Calculations on tetragonal MnNi12Zn3 (space group P4/mmm, No. 123) with r2SCAN yield a mean Bader charge on manganese atoms of 0.69 e, a mean Bader charge on nickel atoms of -0.14 e and a mean Bader charge on zinc atoms of 0.31 e.